Relaxed structures from a DFT study of interstitial C next to interstitial N in Si (Fd-3m)

They can include metastable forms and reference structures, such as a clean host or a free molecule. Learned potentials proposed many of the starting structures, and made any amorphous part.

A periodic cell (CNSi216, charge -1), relaxed in HSE06:
218
Lattice="16.3327 0 0 0 0 16.3327 0 -16.3327 0" pbc="T T T"
Si 6.132 -15.652 0.691
Si 0.688 -15.65 0.68
Si 11.556 -15.649 0.689
Si 3.417 -12.919 0.685
Si 8.834 -12.926 0.688
Si 14.288 -12.918 0.689
Si 0.69 -10.187 0.684
Si 6.125 -10.208 0.681
Si 11.564 -10.195 0.688
Si 3.406 -7.49 0.668
Si 8.847 -7.486 0.681
Si 14.291 -7.493 0.691
Si 0.687 -4.781 0.673
Si 6.129 -4.767 0.668
Si 11.558 -4.778 0.685
Si 8.825 -2.051 0.684
Si 3.42 -2.048 0.673
Si 14.288 -2.049 0.68
Si 4.79 -14.281 2.031
Si 10.197 -14.288 2.046
Si 15.657 -14.286 2.034
Si 2.053 -11.552 2.034
Si 12.927 -11.558 2.046
Si 15.653 -8.851 2.04
Si 4.764 -8.847 2.04
Si 12.919 -6.151 2.031
Si 2.047 -6.14 2.036
Si 7.486 -6.125 2.04
Si 4.779 -3.408 2.036
Si 10.191 -3.414 2.034
Si 15.656 -3.421 2.023
Si 2.06 -0.684 2.023
Si 7.49 -0.682 2.04
Si 12.924 -0.686 2.034
Si 7.483 -11.566 2.053
Si 10.205 -8.844 2.053
Si 3.446 -15.656 3.358
Si 8.839 -15.655 3.4
Si 14.298 -15.659 3.383
Si 0.692 -12.917 3.381
Si 6.134 -12.931 3.419
Si 11.565 -12.926 3.395
Si 3.412 -10.208 3.411
Si 8.85 -10.211 3.412
Si 14.294 -10.2 3.4
Si 0.691 -7.513 3.391
Si 6.129 -7.491 3.401
Si 11.569 -7.495 3.419
Si 3.418 -4.78 3.384
Si 8.847 -4.774 3.411
Si 14.295 -4.807 3.358
Si 0.699 -2.06 3.367
Si 6.151 -2.052 3.391
Si 11.556 -2.053 3.381
Si 2.105 -14.277 4.682
Si 12.933 -14.294 4.733
Si 15.658 -11.558 4.745
Si 15.65 -6.166 4.726
Si 12.916 -3.466 4.683
Si 2.058 -3.419 4.732
Si 4.805 -0.679 4.726
Si 10.197 -0.687 4.745
Si 15.672 -0.701 4.713
Si 7.498 -14.292 4.78
Si 4.771 -11.569 4.777
Si 10.214 -11.575 4.773
Si 2.047 -8.857 4.775
Si 7.489 -8.85 4.769
Si 12.931 -8.859 4.78
Si 4.771 -6.132 4.764
Si 10.208 -6.132 4.777
Si 7.495 -3.408 4.775
Si 0.777 -15.657 5.988
Si 14.296 -2.138 5.989
Si 6.129 -15.654 6.13
Si 11.568 -15.661 6.075
Si 3.402 -12.934 6.124
Si 8.875 -12.946 6.145
Si 14.3 -12.929 6.075
Si 0.682 -10.219 6.133
Si 6.139 -10.215 6.135
Si 11.585 -10.236 6.145
Si 3.414 -7.494 6.13
Si 8.853 -7.5 6.135
Si 14.293 -7.49 6.13
Si 0.702 -4.827 6.053
Si 6.132 -4.775 6.13
Si 11.572 -4.763 6.124
Si 3.466 -2.063 6.053
Si 8.858 -2.043 6.133
Si 15.75 -14.293 7.298
Si 12.932 -0.779 7.298
Si 15.658 -3.488 7.364
Si 2.127 -0.686 7.364
Si 4.758 -14.295 7.491
Si 10.251 -14.311 7.501
Si 2.022 -11.598 7.504
Si 7.502 -11.579 7.495
Si 12.95 -11.612 7.501
Si 4.769 -8.857 7.491
Si 10.218 -8.864 7.495
Si 15.651 -8.854 7.491
Si 2.045 -6.13 7.479
Si 7.496 -6.13 7.491
Si 12.934 -6.119 7.491
Si 4.768 -3.406 7.479
Si 10.237 -3.383 7.504
Si 7.493 -0.68 7.491
Si 14.651 -16.011 8.395
Si 0.635 -1.996 8.582
Si 3.385 -15.667 8.836
Si 0.639 -12.982 8.841
Si 6.125 -12.933 8.849
Si 3.395 -10.219 8.844
Si 0.679 -7.485 8.845
Si 6.111 -7.473 8.85
Si 11.571 -7.486 8.849
Si 8.858 -4.756 8.844
Si 3.341 -4.702 8.844
Si 14.305 -4.746 8.836
Si 6.123 -2.04 8.845
Si 11.62 -2.001 8.841
Si 8.859 -15.653 8.852
Si 11.643 -13.005 8.901
Si 8.865 -10.226 8.866
Si 14.291 -10.221 8.852
N 15.809 -0.838 9.071
C 14.124 -15.484 10.005
Si 2.003 -14.326 10.215
Si 7.491 -14.29 10.209
Si 4.756 -11.575 10.21
Si 10.243 -11.604 10.216
Si 15.627 -11.599 10.216
Si 2.036 -8.851 10.206
Si 12.929 -8.852 10.209
Si 7.483 -8.845 10.206
Si 4.728 -6.09 10.191
Si 10.214 -6.118 10.21
Si 15.65 -6.115 10.202
Si 7.49 -3.398 10.206
Si 12.965 -3.365 10.215
Si 1.927 -3.288 10.162
Si 4.754 -0.678 10.202
Si 10.237 -0.656 10.216
Si 12.919 -14.28 10.465
Si 15.303 -0.332 10.658
Si 6.121 -15.651 11.563
Si 3.382 -12.947 11.554
Si 8.84 -12.926 11.582
Si 0.671 -10.224 11.556
Si 6.114 -10.201 11.566
Si 11.564 -10.201 11.582
Si 3.39 -7.471 11.558
Si 8.839 -7.475 11.566
Si 14.29 -7.482 11.563
Si 6.11 -4.752 11.558
Si 0.656 -4.723 11.555
Si 11.585 -4.743 11.554
Si 3.362 -2.017 11.556
Si 8.862 -2.032 11.556
Si 0.713 -15.59 11.734
Si 11.477 -15.624 11.685
Si 14.262 -12.838 11.685
Si 14.228 -2.075 11.734
Si 4.757 -14.291 12.924
Si 2.035 -11.574 12.927
Si 7.477 -11.557 12.927
Si 4.755 -8.833 12.92
Si 10.196 -8.838 12.927
Si 15.649 -8.848 12.922
Si 2.028 -6.098 12.906
Si 7.471 -6.117 12.92
Si 12.93 -6.118 12.924
Si 4.737 -3.389 12.906
Si 10.212 -3.396 12.927
Si 7.487 -0.678 12.922
Si 10.134 -14.273 13.013
Si 15.643 -14.217 13.017
Si 12.912 -11.495 13.013
Si 15.644 -3.428 12.997
Si 2.067 -0.672 12.997
Si 12.856 -0.672 13.017
Si 8.799 -15.652 14.336
Si 3.429 -15.645 14.325
Si 14.277 -15.638 14.321
Si 0.685 -12.889 14.347
Si 6.116 -12.924 14.284
Si 11.551 -12.912 14.32
Si 3.399 -10.203 14.276
Si 8.841 -10.202 14.293
Si 14.291 -10.16 14.336
Si 0.678 -7.476 14.269
Si 6.122 -7.483 14.285
Si 11.563 -7.478 14.284
Si 3.398 -4.759 14.278
Si 8.842 -4.761 14.276
Si 14.284 -4.79 14.325
Si 0.683 -2.044 14.32
Si 6.115 -2.039 14.269
Si 11.528 -2.046 14.347
Si 4.762 -11.559 15.643
Si 2.04 -8.837 15.633
Si 4.761 -6.122 15.642
Si 10.198 -6.123 15.643
Si 7.476 -3.401 15.633
Si 2.053 -14.279 15.668
Si 7.458 -14.281 15.669
Si 12.916 -14.278 15.673
Si 10.194 -11.555 15.672
Si 15.65 -11.536 15.684
Si 7.481 -8.843 15.653
Si 12.92 -8.819 15.67
Si 15.65 -6.147 15.662
Si 2.049 -3.41 15.659
Si 12.918 -3.414 15.668
Si 4.786 -0.679 15.662
Si 10.175 -0.679 15.684
Si 15.647 -0.675 15.663

A periodic cell (CNSi216, charge -1), relaxed in HSE06:
218
Lattice="16.3327 0 0 0 0 16.3327 0 -16.3327 0" pbc="T T T"
Si 0.678 -15.645 0.679
Si 6.143 -15.645 0.686
Si 11.548 -15.642 0.676
Si 3.41 -12.912 0.686
Si 8.852 -12.926 0.691
Si 14.28 -12.915 0.674
Si 0.681 -10.2 0.669
Si 6.128 -10.203 0.691
Si 11.569 -10.208 0.678
Si 3.413 -7.507 0.675
Si 8.847 -7.486 0.678
Si 14.287 -7.498 0.671
Si 0.678 -4.776 0.67
Si 6.139 -4.775 0.674
Si 11.557 -4.768 0.671
Si 3.41 -2.044 0.679
Si 8.854 -2.041 0.668
Si 14.279 -2.044 0.67
Si 4.772 -14.283 2.033
Si 15.64 -14.279 2.024
Si 12.92 -11.571 2.049
Si 2.04 -11.546 2.03
Si 10.204 -8.851 2.039
Si 15.643 -8.874 2.023
Si 2.04 -6.158 2.008
Si 7.484 -6.135 2.049
Si 12.917 -6.138 2.02
Si 4.776 -3.415 2.024
Si 10.181 -3.412 2.022
Si 15.639 -3.416 2.019
Si 2.037 -0.686 2.029
Si 7.509 -0.682 2.03
Si 12.897 -0.682 2.009
Si 10.199 -14.292 2.059
Si 7.483 -11.572 2.05
Si 4.763 -8.856 2.059
Si 14.251 -15.648 3.346
Si 3.408 -4.805 3.345
Si 8.837 -15.654 3.423
Si 3.406 -15.649 3.372
Si 0.674 -12.903 3.367
Si 6.121 -12.934 3.414
Si 11.564 -12.933 3.416
Si 3.401 -10.217 3.423
Si 8.844 -10.211 3.407
Si 14.286 -10.216 3.408
Si 0.681 -7.533 3.356
Si 6.122 -7.491 3.416
Si 11.564 -7.491 3.399
Si 8.839 -4.769 3.408
Si 14.273 -4.782 3.372
Si 0.667 -2.056 3.371
Si 6.152 -2.049 3.367
Si 11.521 -2.041 3.356
Si 2.034 -14.266 4.695
Si 15.635 -6.198 4.679
Si 2.034 -3.476 4.674
Si 12.856 -3.42 4.679
Si 4.789 -0.688 4.695
Si 15.579 -0.689 4.675
Si 7.46 -14.304 4.786
Si 12.935 -14.297 4.765
Si 4.751 -11.595 4.786
Si 10.194 -11.577 4.773
Si 15.652 -11.575 4.768
Si 7.478 -8.861 4.772
Si 12.918 -8.856 4.765
Si 2.039 -8.845 4.77
Si 4.758 -6.12 4.765
Si 10.199 -6.137 4.765
Si 7.48 -3.403 4.768
Si 10.21 -0.683 4.77
Si 0.618 -15.619 5.958
Si 0.652 -4.855 6.007
Si 3.436 -2.104 5.958
Si 14.199 -2.07 6.007
Si 6.085 -15.677 6.136
Si 11.585 -15.661 6.136
Si 3.378 -12.97 6.136
Si 14.308 -12.95 6.139
Si 8.833 -12.942 6.134
Si 0.68 -10.211 6.129
Si 6.113 -10.222 6.134
Si 11.562 -10.218 6.127
Si 3.394 -7.47 6.136
Si 8.837 -7.493 6.126
Si 14.287 -7.493 6.11
Si 11.562 -4.768 6.11
Si 6.105 -4.747 6.138
Si 8.844 -2.042 6.129
Si 1.693 -1.028 7.034
Si 15.642 -3.414 7.227
Si 4.649 -14.406 7.53
Si 10.212 -14.296 7.486
Si 15.687 -14.329 7.478
Si 2.04 -11.578 7.49
Si 7.451 -11.604 7.501
Si 12.936 -11.576 7.482
Si 4.759 -8.843 7.486
Si 10.206 -8.849 7.486
Si 15.652 -8.841 7.483
Si 2.017 -6.095 7.476
Si 7.479 -6.118 7.482
Si 12.966 -6.089 7.476
Si 4.726 -3.367 7.477
Si 10.213 -3.403 7.483
Si 7.477 -0.682 7.49
Si 12.96 -0.705 7.476
C 0.513 -2.209 7.687
N 2.2 -0.523 8.622
Si 8.846 -15.653 8.847
Si 6.064 -12.991 8.848
Si 11.581 -12.938 8.848
Si 3.402 -10.209 8.847
Si 8.834 -10.221 8.842
Si 14.294 -10.207 8.843
Si 0.681 -7.473 8.84
Si 6.118 -7.475 8.848
Si 11.587 -7.467 8.826
Si 8.848 -4.761 8.843
Si 14.366 -4.689 8.791
Si 11.582 -2.041 8.841
Si 14.343 -15.693 8.852
Si 0.695 -12.947 8.856
Si 3.362 -4.712 8.851
Si 6.108 -2.027 8.856
Si 3.358 -15.697 9.11
Si 1.041 -1.682 9.297
Si 7.491 -14.288 10.213
Si 12.96 -14.311 10.188
Si 4.767 -11.564 10.213
Si 10.219 -11.563 10.201
Si 15.657 -11.575 10.201
Si 2.041 -8.839 10.201
Si 7.492 -8.836 10.201
Si 12.941 -8.83 10.197
Si 4.745 -6.096 10.188
Si 10.225 -6.114 10.197
Si 15.672 -6.082 10.191
Si 7.48 -3.398 10.201
Si 12.973 -3.383 10.191
Si 10.216 -0.681 10.201
Si 2.048 -14.205 10.328
Si 4.85 -0.674 10.328
Si 2.14 -3.401 10.394
Si 15.654 -0.582 10.394
Si 14.307 -7.457 11.547
Si 11.597 -4.748 11.547
Si 11.581 -15.65 11.559
Si 6.188 -15.63 11.639
Si 3.425 -12.866 11.639
Si 8.855 -12.918 11.562
Si 14.295 -12.93 11.568
Si 0.683 -10.203 11.562
Si 6.137 -10.2 11.562
Si 11.576 -10.193 11.557
Si 3.404 -7.474 11.559
Si 8.862 -7.479 11.557
Si 0.69 -4.764 11.617
Si 6.124 -4.76 11.567
Si 8.851 -2.039 11.562
Si 14.29 -2.032 11.617
Si 0.685 -15.555 11.704
Si 3.499 -2.036 11.703
Si 10.218 -14.285 12.917
Si 7.493 -11.561 12.928
Si 12.93 -11.561 12.915
Si 4.769 -8.837 12.917
Si 10.211 -8.843 12.923
Si 15.654 -8.834 12.912
Si 2.048 -6.135 12.947
Si 7.493 -6.124 12.915
Si 12.936 -6.118 12.919
Si 10.221 -3.401 12.912
Si 12.919 -0.674 12.947
Si 4.781 -14.274 12.96
Si 15.638 -14.227 13.01
Si 2.04 -11.527 12.966
Si 4.827 -3.416 13.009
Si 15.655 -3.399 12.959
Si 2.062 -0.66 12.979
Si 7.528 -0.682 12.966
Si 3.421 -15.633 14.325
Si 8.874 -15.641 14.301
Si 14.278 -15.64 14.311
Si 0.685 -12.886 14.334
Si 6.141 -12.914 14.308
Si 11.569 -12.92 14.281
Si 3.414 -10.181 14.301
Si 8.852 -10.203 14.291
Si 14.292 -10.198 14.273
Si 0.684 -7.493 14.292
Si 6.135 -7.485 14.281
Si 11.573 -7.482 14.28
Si 3.414 -4.776 14.311
Si 8.857 -4.763 14.273
Si 14.287 -4.768 14.297
Si 0.687 -2.034 14.309
Si 6.169 -2.038 14.334
Si 11.561 -2.038 14.292
Si 12.927 -8.85 15.639
Si 10.205 -6.128 15.639
Si 15.649 -6.136 15.647
Si 12.919 -3.406 15.646
Si 2.046 -14.273 15.669
Si 7.502 -14.285 15.656
Si 12.913 -14.28 15.658
Si 4.769 -11.553 15.656
Si 10.208 -11.568 15.652
Si 15.642 -11.542 15.661
Si 2.043 -8.843 15.652
Si 7.487 -8.846 15.652
Si 4.775 -6.141 15.658
Si 2.047 -3.408 15.658
Si 7.512 -3.413 15.661
Si 4.782 -0.676 15.669
Si 10.212 -0.679 15.652
Si 15.647 -0.675 15.658
